Computed values

amorphous Al80Sc20 oxynitride with 35% N; r2SCAN+rVV10 (remark: a learned potential made the glass); electronic dielectric constant 3.72; static dielectric constant 11.2
In2O3-ZnO glass (42.5 mol% ZnO, balance In2O3); r2SCAN+rVV10 (remark: a learned potential made the glass); electronic dielectric constant 4.51; static dielectric constant 15.5
amorphous Zn60Ga15Sn14In11 oxide; r2SCAN+rVV10 (remark: a learned potential made the glass); electronic dielectric constant 4.21; static dielectric constant 13.3
amorphous Nb58Si35Ti7 oxide; r2SCAN+rVV10 (remark: a learned potential made the glass); electronic dielectric constant 3.56; static dielectric constant 14.2
SnO2-ZnO-Ga2O3 glass (molar ratio 43.8:43.8:12.4); r2SCAN+rVV10 (remark: a learned potential made the glass); electronic dielectric constant 4.14; static dielectric constant 14.6
Al0.6La0.4O0.69N0.54 glass; r2SCAN+rVV10 (remark: a learned potential made the glass); electronic dielectric constant 4.36; static dielectric constant 18.6
La2O3-Nb2O5-HfO2 glass (molar ratio 29.7:26.6:43.8); r2SCAN+rVV10 (remark: a learned potential made the glass); electronic dielectric constant 4.40; static dielectric constant 23.8
an amorphous solid of 49.3% PbO, 50.7% SiO2 by moles; r2SCAN+rVV10 (remark: a learned potential made the glass); electronic dielectric constant 3.52; static dielectric constant 13.0
Se45As19Si18Te18 glass; r2SCAN+rVV10 (remark: a learned potential made the glass); electronic dielectric constant 7.17; static dielectric constant 10.3
(SiO2)0.815(Na2O)0.185 glass; r2SCAN+rVV10 (remark: a learned potential made the glass); electronic dielectric constant 2.21; static dielectric constant 5.23
amorphous Zn61Sn39 oxide; r2SCAN+rVV10 (remark: a learned potential made the glass); electronic dielectric constant 4.29; static dielectric constant 14.6
amorphous Al56Ti29Sc15 oxide; r2SCAN+rVV10 (remark: a learned potential made the glass); electronic dielectric constant 3.78; static dielectric constant 15.1
Al0.62Si0.3Ba0.08O0.91N0.47 glass; r2SCAN+rVV10 (remark: a learned potential made the glass); electronic dielectric constant 3.17; static dielectric constant 9.26
Ta2O5-GeO2 glass (molar ratio 35.1:64.9); r2SCAN+rVV10 (remark: a learned potential made the glass); electronic dielectric constant 3.55; static dielectric constant 12.1
As35Se34Sb31 glass; r2SCAN+rVV10 (remark: a learned potential made the glass); electronic dielectric constant 15.0; static dielectric constant 26.7
SiO2-K2O-Na2O glass (molar ratio 71:19.4:9.7); r2SCAN+rVV10 (remark: a learned potential made the glass); electronic dielectric constant 2.22; static dielectric constant 6.49